Simulation summary

Formula, Space group, Case, Functional, Remark, Result
monoclinic La2Ru3RhSi2P2, "C2, monoclinic", -, DFT (r2SCAN), -, calculated electronic band gap 0.0 eV
monoclinic Y2Cr2C3(010), "C2/m, monoclinic", 5.0 Å slab, PBEsol+DMFT, -, highest long-lived on-site d-electron moment in the paramagnetic (PM) phase 0.437 μB; maximum instantaneous local moment of a d shell 1.871 μB; quasiparticle mass renormalization 1.244
trigonal Mo3MnAl2C2(11-20), "P3m1, trigonal", 4.4 Å slab, hybrid DFT (HSE06), -, calculated electronic band gap 0.0 eV
tetragonal LaHf2Pd9, "P4/mmm, tetragonal", "neutral Pd vacancy (site 3 of 4), 24 atoms per supercell", DFT (r2SCAN), -, average outward displacement of the defect's nearest neighbors -0.036 Å; maximum host-atom displacement Δr_max 0.063 Å
tetragonal BaLaTi2O5, "P4/mmm, tetragonal", -, DFT (PBEsol), -, DOS within ~0.4 eV of EF 0.360 states/eV per atom
cubic Ru4Cu3O12, "Im-3, cubic", -, r²SCAN+D3(BJ)-ATM, -, DOS within ~0.4 eV of EF 0.659 states/eV per atom
tetragonal MnIr2Al3(110), "P4/mmm, tetragonal", 8.3 Å slab, HSE12, -, work function Φ 4.9 eV
NbW3Se5Te3, Cm, "neutral Se vacancy (site 1 of 5), 24-atom cell, from the pure elements", r²SCAN+rVV10, -, E_form 3.5 eV
PdTe2, P-3m1, "Al substituting for Pd, 1 in 9", hybrid DFT (HSE06), -, substitutional energy 0.3 eV
tetragonal Rh5Ge7, "I4mm, tetragonal", "neutral Rh vacancy (5-fold site), 36 atoms per supercell", optB88-vdW, "doubtful: the average over energy may be far from the value at the Fermi level itself, and can even change the other way", DOS within ~0.4 eV of EF 0.451 states/eV per atom
KInF3, R-3, -, SevenNet-l3i5 (machine-learned potential), -, bulk modulus 30 GPa
orthorhombic Pd2Ni(001), "Immm, orthorhombic", 12.2 Å slab, MEAM (force field), -, E_surf 1.8 J/m²